First-principles data

## CaCl2·2H2O (space group Pbcn, #60)
r2SCAN+rVV10 results
hole density-of-states effective mass: 10 m_0
valence band effective density of states N_v at room temperature: 8.3e+20 cm⁻³
ΔE(VB1–VB2): 0.00 eV